Q: What does DFT (r2SCAN) give for Ag7Ni3 [C2/m]?
A: The average nearest-neighbor distance at the 12-coordinate Ag site is 2.786 Å.